compound & symmetry & system & functional & result \\
\hline
cubic cadmium fluoride & - & - & PBEsol+D3(BJ) & energy relative to the P6222 structure -465.9 meV/atom \\
MnP-type PdSi & Pnma & - & PBE & density of states within about 0.4 eV of the Fermi level 0.263 states/eV per atom \\
GaAlPSb & Pm & - & PET-OMat-S (machine-learned potential) & elastic Debye temperature 330.4 K \\
BaFe2S4 & P6322 & +2% uniaxial strain along [11-20] & LDA & theoretical smallest direct gap 0.339 eV \\
AlGa$_2$In$_2$P$_5$ & F222 & - & GFN1-xTB (tight binding) & energy relative to the Imm2 order -11.59 meV/atom \\
Ge2STe & Cm & -1% biaxial strain in the (001) plane & PBE0 & theoretical smallest direct gap 1.636 eV \\
Ga$_3$AlN$_4$ & P3m1 & - & PET-OMat-S (machine-learned potential) & formation energy -0.75 eV/atom \\
Zr$_2$MgN$_3$I & P4/mmm & - & PBEsol & volume 15.2 Å³/atom \\
InGaPSb & Pm & -2.25% uniaxial strain along [100] & LAK & theoretical smallest direct gap 0.501 eV \\
CdHgZn2S4 & P3m1 & - & HSE06 & theoretical smallest direct gap 1.686 eV \\
MnCo2 & P-3m1 & at 2.5 GPa & PW91 & lowest optical phonon at the zone centre (negative if imaginary) 137.6 cm⁻¹ \\
Sc3InAl2N6 & Cm & +1.5% biaxial strain in the (001) plane & PBEsol & lattice constant a 16.19 Å; lattice constant b 3.147 Å; lattice constant c 5.368 Å; density 5.009 g/cm³; mean distance to the nearest neighbour 2.156 Å; shortest distance from In to its first shell of neighbours 2.228 Å \\